Simulation summary

1. AgCuIn2Bi2 (F222), (110) surface, 9.7 Å film: BEEF-vdW (remark: doubtful: it includes the strain energy of another functional's geometry) surface energy 0.35 J/m2
2. (10-10)-oriented Ca3PdIn3Sn2 surface (P-62m), 13.1 Å thin film: BEEF-vdW (remark: doubtful: it includes the strain energy of another functional's geometry) surface energy 0.66 J/m2
3. (010)-oriented K2CdSbH surface (P2_1/m), 9.6 Å thin film: HSE06 surface energy 0.30 J/m2
4. Y2Ni3Cu (P63/mmc), (10-10) surface, 4.4 Å film: r2SCAN surface energy 1.32 J/m2
5. (100)-oriented MgHfBi surface (P4/nmm), 4.3 Å thin film: vdW-DF3-opt1 (remark: doubtful: it includes the strain energy of another functional's geometry) surface energy 1.24 J/m2
6. (100)-oriented LuHOSe surface (P2_1/m), 10.1 Å thin film: HSE06 surface energy 0.47 J/m2
7. In5NP2Sb2 (R3m), (11-20) surface, 6.3 Å film: PET-OMat-S (machine-learned potential) (remark: doubtful: the cells may differ in a second way, such as a distortion that only some of them made, so their differences needn't come from the stated change) surface energy 0.32 J/m2
8. (001)-oriented Fe6AlSi5 surface (Immm), 11.7 Å thin film: r2SCAN (remark: doubtful: it includes the strain energy of another functional's geometry) surface energy 2.33 J/m2
9. (11-20)-oriented HfZr2S6 surface (P-3m1), 4.7 Å thin film: MACE-MPA-0 (machine-learned potential) surface energy 0.07 J/m2
10. Al5NAs4 (Cm), (010) surface, 3.8 Å film: HSE06 surface energy 0.53 J/m2
11. (110)-oriented Cs2AgRhF6 surface (Fm-3m), 6.2 Å thin film: r²SCAN+SOC (remark: doubtful: it includes the strain energy of another functional's geometry) surface energy 0.42 J/m2
12. (10-11)-oriented MnSn surface (P6/mmm), 4.2 Å thin film: PBEsol+SOC (remark: doubtful: it includes the strain energy of another functional's geometry) surface energy 1.53 J/m2
13. (110)-oriented HfTi3Cu2 surface (P4mm), 4.2 Å thin film: r²SCAN+SOC (remark: doubtful: it includes the strain energy of another functional's geometry) surface energy 2.04 J/m2
14. (010)-oriented Au2Ag12In5 surface (C2/m), 7.7 Å thin film: PBEsol surface energy 0.93 J/m2
15. (001)-oriented Nb4Pt surface (C2/m), 8.2 Å thin film: r2SCAN surface energy 2.37 J/m2
16. YZnNiGe2 (I-4m2), (100) surface, 6.0 Å film: SevenNet-l3i5 (machine-learned potential) surface energy 0.94 J/m2